thermal Mo ALD on Mo(110) with Mo((CH3)3CN)2(N(CH3)2)2 as the precursor and then N2H4 as the co-reactant, doses: 10 Pa for 2 s then 100 Pa for 10 s, with 5 s purges
functional: a mean-field microkinetic model on rev-vdW-DF2 (worse than guessing on published processes)
remark: this model missed its lab check; the model has no sink for the precursor's carbon, so any that stays limits growth; saturation is unsure, as dense layers rebuild the surface; no growth of Mo, with solid C favoured; that may be false, as this functional puts deposition too far uphill; not yet steady
net Mo growth per cycle (100 °C): 0.00 atoms/nm²
net Mo growth per cycle (200 °C): 0.00 atoms/nm²

thermal ABC-type ALD of Mo3Si (A = Mo(PF3)6, B = SiH4, C = H2) on Si-terminated Mo3Si(110), doses: 10 Pa for 2 s then 100 Pa for 10 s then 100 Pa for 10 s, with 5 s purges
functional: a mean-field microkinetic model on r2SCAN+rVV10//rev-vdW-DF2 (worse than guessing on published processes)
remark: this model missed its lab check; no growth of Mo3Si; that may be false, as this functional puts deposition too far uphill
net Mo growth per cycle (400 °C): 0.00 atoms/nm²
net Si growth per cycle (400 °C): 0.00 atoms/nm²

thermal ALD of MoSi2 on Si-terminated tetragonal MoSi2(112) from MoBr4, then SiCl4, then H2, doses: 10 Pa for 2 s then 100 Pa for 10 s then 100 Pa for 10 s, with 5 s purges
functional: a mean-field microkinetic model on r2SCAN+rVV10//rev-vdW-DF2 (worse than guessing on published processes)
remark: this model missed its lab check; growth from the precursor alone may be false; some by-products' volatility is assumed; no growth of MoSi2; that may be false, as this functional puts deposition too far uphill
net Mo growth per cycle (200 °C): 0.00 atoms/nm²
net Si growth per cycle (200 °C): 0.00 atoms/nm²